Simulation summary

V6Ru5Pt [Immm], 99Ru Mössbauer spectrum / r²SCAN / mean IS (vs. metallic Ru) 0.08 mm/s
MnNi4Ta [F-43m, cubic] / r²SCAN / relative change in magnetic moment per unit volumetric strain, (dM/M)/(dV/V) 0.58 / bulk modulus under hydrostatic loading 216 GPa
Mg5Pt2Y [Immm, orthorhombic] / r²SCAN / number of electrons in occupied 4d states per Y atom 2.2 / mean energy of the filled yttrium 4d states measured from the Fermi level -2.23 eV / number of electrons in occupied 5d states per Pt atom 9.4 / mean energy of the filled platinum 5d states measured from the Fermi level -3.52 eV
Ag2P7 [C2/m] / r²SCAN / ⟨V_Bader⟩(Ag) 21.8 Å^3 / ⟨V_Bader⟩(P) 20.0 Å^3
O7Sb3 [Imma, orthorhombic] / r²SCAN / average volume per atom 13.6 Å^3/atom
CoF4Tl2 [C2/m, monoclinic] / r2SCAN+U (remark: elastically unstable) / second-order elastic constant C46 -0.2 GPa
Cu5Zn3 [Cmmm, orthorhombic] / r²SCAN / avg. Bader charge (Cu) -0.11 e / avg. Bader charge (Zn) 0.18 e
CaFeO6Pu [P-31c, trigonal] / r2SCAN+U / saturation magnetization 0.58 T
CdCl4V [C2/m, monoclinic] / HSE06 / calculated min. direct gap 3.41 eV
Cl6In2Th [P21/c, monoclinic] / r2SCAN+rVV10 shifted to the HSE06 gap / long-wavelength refractive index 1.93 / electronic dielectric constant 3.72 / optical constant n at 589 nm 1.99 / birefringence in the long-wavelength limit 0.009 / 589 nm birefringence 0.011 / νd 21
C2La6NO3 [C2/m, monoclinic] / r²SCAN / (ρλ)_max (worst transport axis) 35.7 ×10⁻¹⁶ Ω m²
Sc3YZn4 [P4/mmm, tetragonal] / r²SCAN / net magnetization 0.00 μ_B/atom
ClCsO6Sb4 [P6/mmm, hexagonal] / r2SCAN+rVV10 / Sb–O nearest-neighbor distance 1.97 Å / Cs–O nearest-neighbor distance 3.36 Å / Sb–Cl nearest-neighbor distance 3.84 Å
Rb2PbHgO4 [C2] / r²SCAN / formation energy relative to the convex hull 35 meV atom⁻¹ / E_coh 3.11 eV atom⁻¹ / density 6.76 g/cm³ / DFT+SOC formation energy -1.071 eV atom⁻¹
Cs2H6Si [P-3m1, trigonal] / r²SCAN / average volume per atom 16.1 Å^3/atom
Ga3La2Pt [Pmm2, orthorhombic] / r²SCAN / imaginary part of the interband dielectric function at 0.5 eV 59 / imaginary part of the interband dielectric function at 0.75 eV 50 / imaginary part of the interband dielectric function at 1 eV 35 / imaginary part of the interband dielectric function at 1.25 eV 28 / imaginary part of the interband dielectric function at 1.5 eV 20 / imaginary part of the interband dielectric function at 2 eV 11